First-principles data

crystal  space group  case  method  result
monoclinic GaIn6As2PSb4  Cm, #8  -  DFT (r2SCAN)  average distance between As and its 4 nearest neighbours 2.650 Å; average distance between P and its 4 nearest neighbours 2.565 Å
Ga2GeSe  I-42d  (110) surface, 8.1 Å film  HISS  calculated direct band gap 1.854 eV
Y2CaTe3  -  thin (010)-oriented layer, ~9 Å thick  DFT (r2SCAN)  mean density of states in a window of roughly ±0.2 eV centred on E_F 0.462 states/eV per atom
trigonal In2Zr8C3N3  P-3m1, #164  substitutional Pb on the Zr site (next to 6 C), 1 of 24 replaced  DFT (r2SCAN)  unit cell dimension a 3.331 Å; unit-cell edge length c 25.59 Å; mean distance between the dopant and its 6 nearest neighbours 2.482 Å; volume change per atom 0.801 %